Calculated properties

the MgAg₂GeS₄(100) surface [I4̄] (8.5 Å film) was studied in r²SCAN+rVV10, where its CBM depth below vacuum equals 4.52 eV. Within r²SCAN+D3(BJ)-ATM, the (100) surface of ScHfTaO6 [P42nm] (7.2 Å film) is found to have a CBM depth below vacuum of 4.08 eV. Within rev-vdW-DF2, a two-dimensional structure of Pb₂Bi₂S₅ [P3̄m1] (2 layers) is found to have a CBM depth below vacuum of 5.46 eV. Within hybrid DFT (HSE06), the Eu₂CN₂Cl₂(100) surface [C2/m] (4.7 Å film) is found to have a CBM depth below vacuum of 1.46 eV. Within DFT (r2SCAN), the monoclinic scandium oxyfluoride(010) surface (5.1 Å film) is found to have a CBM depth below vacuum of 0.88 eV. the RbEuS₂(112̄0) surface [R3̄m] (4.1 Å film) was studied in DFT (PBEsol), where its CBM depth below vacuum equals 4.40 eV. Within hybrid DFT (HSE06), the SrAs(100) surface [Immm] (11.4 Å film) is found to have a CBM depth below vacuum of 2.75 eV. Within DFT (r2SCAN), a two-dimensional structure of Sn₂TeSe₆ is found to have a CBM depth below vacuum of 5.05 eV. A neutral Zr vacancy (site 2 of 2) in a sheet of HfZr2S3Se3 (27-atom cell) was studied in HSEsol (remark: doubtful), where its CBM depth below vacuum equals 4.73 eV. the sodium superoxide(110) surface [Pa3̄] (7.7 Å film) was studied in DFT (PBEsol), where its CBM depth below vacuum equals 3.18 eV. Within BLYP, the (110) surface of AgInHfS3 [Cmcm] (7.0 Å film) is found to have a CBM depth below vacuum of 3.82 eV. Within hybrid DFT (HSE06), the indium(III) sulfide(010) surface [Fddd] (8.0 Å film) (remark: doubtful: this method may have relaxed the cell to another structure than the given one) is found to have a CBM depth below vacuum of 4.40 eV. Within DFT (r2SCAN), the NiBiO₄(110) surface [I4₁md] (9.5 Å film) is found to have a CBM depth below vacuum of 6.55 eV. The (010) surface of MgZn3SSe3 [Cm] (6.0 Å film) was studied in DFT (r2SCAN), where its CBM depth below vacuum equals 3.23 eV. the Na₃LaCl₆(112̄0) surface [R3̄] (10.5 Å film) was studied in optB86b-vdW, where its CBM depth below vacuum equals 3.33 eV. Within hybrid DFT (HSE06), the NbVO₅(010) surface [P2₁/m] (7.4 Å film) is found to have a CBM depth below vacuum of 4.50 eV. Within hybrid DFT (HSE06), the YScCTe(112̄0) surface [P6₃mc] (5.5 Å film) (remark: doubtful: this k-mesh is coarse for a metal) is found to have a CBM depth below vacuum of 3.42 eV. The (110) surface of AgBi3O4Br2 [Amm2] (7.8 Å film) was studied in DFT (PBEsol), where its CBM depth below vacuum equals 3.46 eV. A two-dimensional structure of Mg₂MnCl₆ was studied in hybrid DFT (HSE06), where its CBM depth below vacuum equals 2.91 eV. Within DFT (LDA), the CaTiN₂(100) surface [Pmmn] (7.2 Å film) is found to have a CBM depth below vacuum of 2.50 eV. the Ca₅ZnO₆(010) surface [C2/m] (5.0 Å film) was studied in DFT (r2SCAN), where its CBM depth below vacuum equals 1.51 eV. Within r²SCAN+D4, the Cd₃HgS₃Se(010) surface [Cm] (10.4 Å film) is found to have a CBM depth below vacuum of 4.37 eV. the CsClF(110) surface [I4/mmm] (12.0 Å film) was studied in DFT (r2SCAN), where its CBM depth below vacuum equals 2.89 eV. the trirutile-type MgBi₂O₆(001) surface (19.6 Å film) was studied in LAK, where its CBM depth below vacuum equals 6.31 eV. Within hybrid DFT (HSE06), a two-dimensional structure of tin diselenide is found to have a CBM depth below vacuum of 5.09 eV. A sheet of dehydroxylated pyrophyllite (Al2Si4O11) [P-1] (1 layer) was studied in rVV10, where its CBM depth below vacuum equals 2.92 eV. The (110) surface of AgBSe2 [I-42d] (8.0 Å film) was studied in TM, where its CBM depth below vacuum equals 3.63 eV. Within r²SCAN+D3(BJ)-ATM, the (100) surface of Rb2VCl3F [Immm] (10.5 Å film) (remark: not the ground state) is found to have a CBM depth below vacuum of 1.49 eV. Within r²SCAN+rVV10, the (100) surface of Cs2RbMnO4 [Imm2] (6.3 Å film) is found to have a CBM depth below vacuum of 1.48 eV. the lead selenide(101̄0) surface [P6₃/mmc] (7.3 Å film) was studied in DFT (PBEsol), where its CBM depth below vacuum equals 4.32 eV. When PbSe (Fm-3m) is measured, the electron affinity is 4.2 eV. Within hybrid DFT (HSE06), the InAl₂B₂As₅(010) surface [Cm] (7.5 Å film) is found to have a CBM depth below vacuum of 4.10 eV. A two-dimensional structure of ordered ReS₀.₅Te₁.₅ [P1̄] (1 layer) was studied in mTASK, where its CBM depth below vacuum equals 3.44 eV.